Simulation summary

When an O vacancy with 2 N in place of 2 O beside it near the interface of HfO2 on Si(001) (interface 1 (upper Si(001) against HfO2) + 0.3 Å into a-HfO2) is calculated with HSE06 (remark: one site in one model; its rebonding leaves an atom further out short of a bond; this method missed its lab check), the isotropic Si-29 hyperfine coupling of the atom with the most spin (charge state -1) is -298.3 MHz.
We ran r2SCAN+rVV10 on the band of the symmetric C-H stretch of CH3 bonded to Si (one mode per cell) at the reacting site after the step SiHMe3 → SiMe3* + H* on bare Ru(0001) (1.0 nm² cell) (remark: not checked against measurements; the product may have lower forms) and found that its infrared intensity (per cell, field normal to the surface) is 9.0 km/mol.
We ran r2SCAN on a B self-interstitial in c-BN (net spin moment: 1 μB for charge +2, 0 μB for charge +1) (remark: one charge is never the lowest (negative U); this method missed its lab check) and found that its transition level above valence band (+2/+1) is 0.73 eV and its transition level below conduction band (+2/+1) is 4.27 eV.
We ran RPBE at r2SCAN's lattice on Al at the Mg position next to B at the Mg position in MgO (Fm-3m) (charge +1, Cs symmetry, local vibrational mode: the 2nd highest of 3) (remark: its lab check passed, but had no case like this) and found that its harmonic wavenumber is 770 cm-1.
We ran r2SCAN on an ordered substitutional alloy with Mo occupying 1/8 of the Ti sites in TiN (Fm-3m) (neutral Ti7MoN8 cell of symmetry Fm-3m, in tension along [100], other stresses relaxed) and found that its strain energy (at 1% tensile strain) is 1.7 meV/atom, its strain energy (at 2.5% tensile strain) is 9.9 meV/atom, its strain energy (at 5% tensile strain) is 35.6 meV/atom, its strain energy (at 7.5% tensile strain) is 72.7 meV/atom, its strain energy (at 10% tensile strain) is 116.9 meV/atom and its strain energy (at 12.5% tensile strain) is 164.8 meV/atom.
We ran harmonic transition-state theory on r2SCAN+rVV10//rev-vdW-DF2 on the reaction Al(acac)* → Al* + acac* on Al-terminated Ni2Al3(10-11) (acac: acetylacetonate) (remark: the same calculation in rev-vdW-DF2 missed its lab check on barriers) and found that its log10 of the forward rate constant in s⁻¹ (200 °C) is 3.8, its log10 of the forward rate constant in s⁻¹ (300 °C) is 5.4, its log10 of the forward rate constant in s⁻¹ (400 °C) is 6.5 and its log10 of the backward rate constant in s⁻¹ (300 °C, per site at unit coverages) is 1.0.
We ran rev-vdW-DF2 on the band of the bend of CH bonded to two C and Ru (mixed with the C-C stretch of CH bonded to two C and Ru; the 2nd highest in wavenumber of 3 such; 3 modes per cell) at the reacting site before the step O-H* + O-Ru(EtCp)* → (O)2Ru* + EtCpH (earlier: Ru(EtCp)(dmpd) binds at O-H and loses dmpd as Hdmpd; dmpd = 2,4-dimethylpentadienyl) on amorphous SiO2 surface model (OH coverage = 4.1 nm⁻²) (cell area 1.5 nm²) (remark: such values missed their lab check in r2SCAN+rVV10; one small patch, and a learned potential made the glass) and found that its harmonic wavenumber (intensity-weighted mean) is 1024 cm-1.
When InAlP2 (space group P-4m2) in which Si replaces 6.25% of the In atoms (6.8×10²⁰ cm⁻³) (non-SOC calculation, ordered alloy host at its undoped r2SCAN lattice constants, periodic neutral impurity array) is calculated with HSE06 on r2SCAN geometries (remark: this method missed its lab check; the sampled k-points may miss some valleys), the optical effective mass (undoped host with as many electrons in jellium) is 0.415 m_e and the unscreened plasma energy (undoped host with as many electrons in jellium) is 1.50 eV.
We ran harmonic transition-state theory on RPBE//rev-vdW-DF2 on bond cleavage in Mo(NH3)I3* yielding Mo(NH2)I3* and H* on the Mo/N-terminated (001) facet of β-phase Mo2N (remark: close to its periodic image, so may depend on the cell's size; only an estimate, as no saddle converged) and found that its log10 of the forward rate constant in s⁻¹ (200 °C) is 8.1, its log10 of the forward rate constant in s⁻¹ (300 °C) is 8.9 and its log10 of the forward rate constant in s⁻¹ (400 °C) is 9.5.
We ran PBEsol + harmonic transition-state theory on rescaled r2SCAN geometries and vibrations on diffusion of interstitial F in Mo2C (Pbcn) (along [100], the slowest diffusion direction) (remark: not checked against measurements) and found that its log10 of the diffusivity in m²/s (100 °C) is -32.8, its log10 of the diffusivity in m²/s (400 °C) is -21.3, its log10 of the diffusivity in m²/s (800 °C) is -16.0, its activation energy of diffusion (Arrhenius slope at 400 °C) is 1.90 eV and its log10 of the diffusion prefactor D0 in m²/s (400 °C) is -7.0.
When the band of the antisymmetric Ge-Cl stretch of Cl bonded to Ge (2 modes per cell) at the reacting site after the step GeCl4(g) → GeCl3* + Cl* (at two bonded surface atoms (bare Si and bare Si)) on otherwise H-covered Si(110) (1.3 nm² cell) is calculated with PBEsol (remark: the product may have lower forms), the harmonic wavenumber (intensity-weighted mean) is 388 cm-1.
We ran HSE06 on r2SCAN geometries on GaAlAs2:Se (P-4m2, 6.25% of As sites, [Se] = 1.4×10²¹ cm⁻³) (non-SOC calculation, ordered alloy host at its undoped r2SCAN lattice constants, periodic neutral impurity array) (remark: this method missed its lab check; the sampled k-points may miss some valleys) and found that its Fermi level above the valence band edge is 2.321 eV, its rise of the absorption edge is 0.468 eV, its optical effective mass of the electrons is 0.364 m_e and its unscreened plasma energy is 2.28 eV.
We ran r2SCAN+rVV10 on the reaction S-S + HCl → S-Cl + H-S of one molecule with one S-S bond in amorphous GeS2 (at one 2.06 Å bond picked as typical, with the attacked S bonded to 1 S and 1 Ge, and the leaving S to 1 S and 1 Ge at an angle of 100° to the bond, in the product) (remark: a learned potential made the glass; the molecule splits at another bond first) and found that its distance from the attacked S to the leaving S is 3.11 Å, its distance from the attacked S to the molecule's Cl is 2.01 Å, its distance from the molecule's Cl to the transferred H is 5.55 Å and its distance from the leaving S to the transferred H is 1.37 Å.
When HfO2 (polar orthorhombic, No. 29) doped with La and Nb on 6.25% and 6.25% of the cation sites respectively (Hf28La2Nb2O64 SQS (one configuration), (001) film strained biaxially by -2%, collective polarization reversal, anions crossing the cation planes, Pbcm-mediated) is calculated with r2SCAN+rVV10 (remark: this method missed its lab check; real films switch at far lower fields), the intrinsic coercive field from the path's steepest slope (forward) is 17.1 MV/cm and the intrinsic coercive field from the path's steepest slope (backward) is 15.3 MV/cm.
We ran r2SCAN on Pd solute atom at the Σ3 (112) symmetric tilt grain boundary about [1-10] in fcc Rh (solute concentration at the boundary of 1 atom/0.71 nm²) (remark: only its sign was checked against measurements) and found that its Rice-Wang change in the work of separation per solute atom (negative if embrittling) (solute left where the cleavage finds it) is -0.14 eV and its change in the work of separation per area (solute left where the cleavage finds it) is -0.03 J/m².
When HfO2:Si,Ce (3.12 and 3.12 cat%, respectively) in the monoclinic P21/c phase (σ = 0, single SQS configuration, Hf30SiCeO64) is calculated with HSE06 on r2SCAN+rVV10 geometries (remark: not checked against measurements), the energy relative to the polar Pca21 phase is -64.6 meV per formula unit.
We ran PBEsol on r2SCAN geometries on Au at the N position in Nb4N3 (I4/mmm) (lowest of the nonequivalent sites, elemental-reference or zero-vacancy-energy bounds for the rich limits, equilibrium with other compounds disregarded) (remark: not checked against measurements) and found that its solution energy (Nb-rich, Au from bulk Au) is 5.41 eV and its solution energy (N-rich, Au from bulk Au) is 8.13 eV.
When H2O + Al(OH)2(OAlCl2(H2O))(H2O) → AlCl2(OH)(H2O) + Al(OH)3(H2O) in aqueous solution (1 M undissociated species in pure water, implicit solvent only) is calculated with LC-ωPBE-D3(BJ)/SMD//B3LYP-D4 (remark: checked against only a few measurements), the Gibbs energy of reaction at 25 °C is 42.1 kJ/mol.
When interstitial hydrogen in amorphous indium titanium oxide (In:Ti = 5:1) (averaged over sites, EF = CBM, ½H2 reference) is calculated with r2SCAN (remark: a learned potential made the glass; not checked against measurements; single trapped electrons weren't searched, and may be lower in hybrids; some of its traps are shallow in r2SCAN, and may ionise in a larger cell), the formation energy (charge -1) is 0.59 eV.
When an O atom (bonded to 2 Ga and 1 Zn at 1.82 to 1.95 Å) in amorphous InGaZnO_x (In/Ga/Zn molar ratio 1/2/1) (pristine, quenched model 7) is calculated with r2SCAN with semicore states (remark: such values missed their lab check; a learned potential made the glass), the quadrupole coupling C_Q of ¹⁷O is -4.92 MHz.
We ran r2SCAN + Kubo-Greenwood on PBEsol geometries on argon atoms randomly occupying molybdenum lattice sites in Mo (Im-3m) (N_defects/N_sites = 3.0/100, static ions, directional average) and found that its residual resistivity is 27.3 μΩ cm and its residual resistivity per defect concentration is 9.1 μΩ cm per % of sites.
When an O atom (bonded to 4 La at 2.25 to 3.15 Å; 6.3 Å from the defect's centre; 4.9 Å into the amorphous La2O3 from the other interface) at an O vacancy (charge +2; 3.5 Å into the amorphous La2O3 from the interface) in a stack of amorphous La2O3 on amorphous HfO2 is calculated with HSE06 (remark: one small model of the interface; includes a wider rearrangement of the stack), the intrinsic-atomic-orbital (IAO) charge of O (ground state) is -0.69 e.
When P at the Si position next to a missing Si atom in 4H-SiC (P6_3mc) (hk configuration on the Si sublattice, M = 3 μB (q = 0) and 2 μB (q = -1), metastable geometry in the 0 charge state) is calculated with HSE06 (remark: such values missed their lab check), the emission width at 0 K (electron capture at charge 0) is 0.34 eV and the emission width at 0 K (hole capture at charge -1) is 0.35 eV.
We ran ωB97M-V/SMD//B3LYP-D4 on Si–Si bond rupture in aqueous medium with NH2O⁻ as the etching species (silicon represented by the cluster SiH2(OH)–SiH3) (associative alternative to the lowest reaction path identified, at 1 M etchant with 3 more explicit waters) (remark: this method missed its lab check) and found that its Gibbs energy barrier at 25 °C (largest rise from the reactants or any minimum reached first) is 28.7 kJ/mol.